## Si(100)-(2×1), with one H on each dimer atom, etch step (*Si)2(*SiH)Si(OH) + HF(g) → (*Si)(*SiH)SiF(OH) + *SiH (HF breaking the Si-Si back bond), 1.18 nm² cell
r2SCAN+rVV10 results
newly formed Si–F bond distance in the product state: 1.61 angstrom
newly formed Si–H bond distance in the product state: 1.49 angstrom

## Mo(C$_{6}$H$_{6}$)$_{2}$ on amorphous SiO$_{2}$ (4.1 F per nm²), undissociated, 0.69 molecules/nm²
RPBE-D3//r2SCAN+rVV10 results
remark: not checked against measurements; one small patch, and a learned potential made the glass; the surface is metastable, as it has a lower form
binding energy to the surface (negative if bound): -0.55 eV